Computed values

FeCoB$_2$ [#11] ((001) plane strained biaxially by +1.6%) was studied in DFT-PBE, where its maximum first-shell bond length around boron equals 1.840 angstrom and its ε$_{zz}$ (z normal to the (001) plane) equals -1.748 %.